Within r2SCAN, Nb2HfC3 [Immm] is found to have a shear modulus G of 211 GPa, a modulus of elasticity of 510 GPa, a Poisson's ratio (μ) of 0.21, a density of 9.54 g/cm³, a bulk modulus (K) of 291 GPa and a universal elastic anisotropy index of 0.10.
AgNiLa4 [P21/m] was studied in r2SCAN, where its theoretical bandgap energy equals 0.0 eV.